Computed values

Ca₂NpN₃ (C2/m)
functional: r²SCAN
number of 6d electrons per neptunium atom in filled states: 1.9
Np 6d-band center vs. EF (occupied states): -3.57 eV
number of 5f electrons per neptunium atom in filled states: 3.7
Np 5f-band center vs. EF (occupied states): -1.77 eV
number of 2p electrons per nitrogen atom in filled states: 4.2
N 2p-band center vs. EF (occupied states): -2.91 eV